Q: What does r2SCANh give for weberite-type Y3TaO7 (space group C222_1, no. 20)?
A: The net magnetization is 0.0 Bohr magnetons per atom.